First-principles data

Formula	Symmetry	System	Theory	Remark	Result
the gas-phase reaction ZrHCl3 → ZrCl3 + H	-	-	a collision-limit estimate on PBE0-D3(BJ)	not checked against measurements	log10 of the upper limit to the high-pressure-limit rate constant (s⁻¹) at 200 °C -14.2; log10 of the upper limit to the high-pressure-limit rate constant (s⁻¹) at 300 °C -8.9; log10 of the upper limit to the high-pressure-limit rate constant (s⁻¹) at 400 °C -5.2
bare W(110)	-	etch step NF3(g) → F (on 1 W) + NF2 (on 1 W) (NF3 breaking its N-F bond), 1.13 nm² cell	r2SCAN+rVV10	-	Bader charge of the reacting N at the TS 0.62 e; Bader charge of the reacting F at the TS -0.33 e
amorphous Si$_2$N$_2$O with surface NH$_2$ (1.7 nm⁻²), OH (3.4 nm⁻²) and NH (3.4 nm⁻²)	-	band of the O-H stretch of hydrogen-bonded OH bonded to Si (mixed with the N-H stretch of hydrogen-bonded NH bonded to two Si; the lower in wavenumber of 2 such; one mode per cell), 1.2 nm² cell	rev-vdW-DF2	one small patch, and a learned potential made the glass	mean bond length ⟨r⟩ of the stretching bonds 0.986 angstrom
amorphous Ga-Zn oxide (Ga:Zn = 2:1)	-	O atom (bonded to 1 Ga and 3 Zn at 1.91 to 2.10 Å), defect-free, quenched sample 1	HSE06 on r2SCAN geometries	such values missed their lab check; a learned potential made the glass; the sign means little, as η is near 1	¹⁷O NMR quadrupolar coupling parameter C_Q -1.37 MHz
gaseous IrF4⁻	-	triplet, anion of: iridium tetrafluoride	ωB97X-D3(BJ)	-	E$_{ZPE}$ 0.198 eV; min. harmonic vib. freq. 169 cm-1; harmonic wavenumber of the highest-frequency mode 625 cm-1
hydroxylated monoclinic ZrO2(-111), with 4.5 bridging OH per nm²	-	MoCl5 adsorbed on a full inhibitor layer of butylphosphonic acid (bound by BuPO3H2 + OH* → PC4H10O3* + H2O; 4.5 per nm²), less one molecule per cell,, 1.33 nm² cell	transition-state theory on r2SCAN+rVV10	not checked against measurements; the reference layer relaxed to a lower form; with estimated vibrations	Arrhenius activation energy of molecular desorption at 400 °C 0.54 eV; log10(ν$_{des}$ / s⁻¹) for desorption of the intact molecule at 400 °C 16.5; 250 °C rate constant for desorption as the intact molecule, as log10(k/s⁻¹) 11.3; 400 °C rate constant for desorption as the intact molecule, as log10(k/s⁻¹) 12.5; 550 °C rate constant for desorption as the intact molecule, as log10(k/s⁻¹) 13.2
hexagonal BaSn$_3$	P6$_3$/mmc, #194	r2SCAN structure	PBEsol + Boltzmann transport with a constant mean free path	not checked against measurements	relative resistivity change in a transverse magnetic field (orbital effect, averaged over three axes, B times mean free path of 100 T nm) 3.4 %; relative resistivity change in a transverse magnetic field (orbital effect, averaged over three axes, B times mean free path of 1000 T nm) 66 %; longitudinal Lorentz-force magnetoresistance Δρ/ρ$_0$ (three-axis mean, B × mean free path = 100 T nm) 1.8 %; longitudinal Lorentz-force magnetoresistance Δρ/ρ$_0$ (three-axis mean, B × mean free path = 1000 T nm) 26 %
BH$_3$/Co(0001), clean surface	-	coverage 1.19 per nm², intact	rev-vdW-DF2	-	length of the shortest adsorbate-to-surface B-Co bond 2.04 angstrom